Simulation summary

Within rVV10, AsSBr (space group P21/m) is found to have a hole effective mass (harmonic mean over directions) of 1.388 m_e, a polycrystalline shear modulus in the Voigt-Reuss-Hill approximation of 7.91 GPa, an E_Hill of 21.40 GPa and a Hill-averaged Poisson ratio of 0.353.

Within AM05, H1 Na1 Te1 (space group P2_1/m) (remark: doubtful) is found to have a hole effective mass (harmonic mean over directions) of 0.678 m_e.

Ge1 Mg1 O6 Sc2 (space group R3) was studied in r2SCAN+D3(BJ)-ATM (remark: doubtful), where its hole effective mass (harmonic mean over directions) equals 2.349 m_e.

Within LDA, Te2AsPSe (space group C2/m) (remark: doubtful: the gap is so narrow that the bands may be inverted) is found to have a hole effective mass (harmonic mean over directions) of 0.191 m_e.

Al1 As1 Ga3 Sb3 (space group Pm) was studied in TASK, where its hole effective mass (harmonic mean over directions) equals 0.122 m_e.

Within r2SCAN+rVV10, Nb2 O8 Pb3 (space group R-3m) is found to have a hole effective mass (harmonic mean over directions) of 0.928 m_e.

Within r²SCAN, Ge2 Mg2 O8 Sn1 (space group C2/m) is found to have a hole effective mass (harmonic mean over directions) of 2.916 m_e and a highest Γ-point phonon frequency of the simulation cell of 701.2 1/cm.

Within HSE, Na2YAgBr6 (space group R3) (remark: doubtful) is found to have a hole effective mass (harmonic mean over directions) of 2.982 m_e.

Within GGA-PBEsol, BeCd3S2Te2 (space group Cm) (remark: doubtful) is found to have a hole effective mass (harmonic mean over directions) of 0.236 m_e.

As2 Ba1 Ga2 O7 (space group R32) was studied in GGA-PBEsol (remark: doubtful), where its hole effective mass (harmonic mean over directions) equals 1.781 m_e.

Within GGA-PBEsol, Be2 S5 Te2 Zn5 (space group R3m) (remark: doubtful: the gap is so narrow that the bands may be inverted) is found to have a hole effective mass (harmonic mean over directions) of 0.272 m_e.

KLiCdS2 (space group P3m1) was studied in GGA-PBEsol, where its hole effective mass (harmonic mean over directions) equals 0.640 m_e, its polycrystalline shear modulus in the Voigt-Reuss-Hill approximation equals 20.78 GPa, its E_Hill equals 52.38 GPa, its C11 equals 67.95 GPa and its C12 equals 25.80 GPa.

Within r²SCAN, O5 Sb2 Sr2 (space group C2/m) (remark: doubtful) is found to have a hole effective mass (harmonic mean over directions) of 0.923 m_e.

Br3 P1 Sr3 (space group Pm-3m) was studied in GGA-PBEsol, where its hole effective mass (harmonic mean over directions) equals 0.370 m_e, its polycrystalline shear modulus in the Voigt-Reuss-Hill approximation equals 21.17 GPa, its E_Hill equals 52.71 GPa, its C11 equals 84.93 GPa and its C12 equals 9.15 GPa.

Within r2SCAN+D3(BJ), Mg2ScNbO6 (space group R3) is found to have a hole effective mass (harmonic mean over directions) of 2.067 m_e.

Within r2SCAN+D3(BJ), Al1 In2 N5 Sc2 (space group R3m) is found to have a hole effective mass (harmonic mean over directions) of 0.573 m_e.

Ag1 Sc1 Se2 (space group P3m1) was studied in HLE17, where its hole effective mass (harmonic mean over directions) equals 0.432 m_e.

Hg2 Pb3 S6 Zn1 (space group P3m1) was studied in LDA, where its hole effective mass (harmonic mean over directions) equals 0.275 m_e.

Within AK13, Ag1 Ba2 N1 (space group R3m) is found to have a hole effective mass (harmonic mean over directions) of 0.717 m_e.

Cd1 Cs1 Na1 S2 (space group I-4m2) was studied in LDA, where its hole effective mass (harmonic mean over directions) equals 0.591 m_e.

Al1 As1 Ga1 In1 P2 (space group Cm) was studied in GGA-PBEsol, where its hole effective mass (harmonic mean over directions) equals 0.177 m_e, its polycrystalline shear modulus in the Voigt-Reuss-Hill approximation equals 39.60 GPa, its E_Hill equals 100.7 GPa, its highest Γ-point phonon frequency of the simulation cell equals 424.9 1/cm, its mixing energy relative to Ga2AlP2As and In2AlP2As in the Cm structure equals 7.854 meV/atom and its Hill-averaged Poisson ratio equals 0.272.

Within LDA, Al1 Cl6 Rh1 (space group C2) is found to have a hole effective mass (harmonic mean over directions) of 1.811 m_e, a polycrystalline shear modulus in the Voigt-Reuss-Hill approximation of 16.37 GPa, an E_Hill of 41.63 GPa and a Hill-averaged Poisson ratio of 0.272.

TlIn4Br3I2 (space group C2/m) was studied in r²SCAN, where its hole effective mass (harmonic mean over directions) equals 0.371 m_e, its highest Γ-point phonon frequency of the simulation cell equals 96.99 1/cm and its mixing energy relative to Tl5Br3I2 and In5Br3I2 in the C2/m structure equals -0.623 meV/atom.

Ca2 P2 Sn1 (space group Cmc2_1) was studied in GGA-PBEsol, where its hole effective mass (harmonic mean over directions) equals 0.559 m_e and its highest Γ-point phonon frequency of the simulation cell equals 311.2 1/cm.

Cd2 Ge2 P3 Sb1 (space group C2) was studied in r2SCAN+rVV10, where its hole effective mass (harmonic mean over directions) equals 0.133 m_e.

Within r2SCAN+rVV10, Hg2 S3 Se1 Zn2 (space group P1) is found to have a hole effective mass (harmonic mean over directions) of 0.455 m_e.

Cd2 Mg3 Te6 Zn1 (space group P1) was studied in PBEsol+U, where its hole effective mass (harmonic mean over directions) equals 0.283 m_e.

Within vdW-DF-cx, CaAlSiN3 (space group P21) is found to have a hole effective mass (harmonic mean over directions) of 1.711 m_e.

Cu3 Rb1 S1 Se1 (space group P3m1) was studied in GGA-PBEsol, where its hole effective mass (harmonic mean over directions) equals 0.561 m_e, its polycrystalline shear modulus in the Voigt-Reuss-Hill approximation equals 10.77 GPa, its E_Hill equals 27.12 GPa, its C11 equals 43.16 GPa and its C12 equals 13.63 GPa.

Br4 K1 Tl3 (space group Pm-3m) was studied in GGA-PBEsol, where its hole effective mass (harmonic mean over directions) equals 0.351 m_e, its polycrystalline shear modulus in the Voigt-Reuss-Hill approximation equals 7.53 GPa, its E_Hill equals 20.04 GPa, its highest Γ-point phonon frequency of the simulation cell equals 115.8 1/cm, its mixing energy relative to KBr and TlBr in the Fm-3m structure equals -4.981 meV/atom and its Hill-averaged Poisson ratio equals 0.331.

Hg3 S4 Se2 Zn3 (space group P3m1) was studied in r²SCAN, where its hole effective mass (harmonic mean over directions) equals 0.245 m_e.

Cs2 N2 Se1 (space group R-3m) was studied in r²SCAN, where its hole effective mass (harmonic mean over directions) equals 1.742 m_e.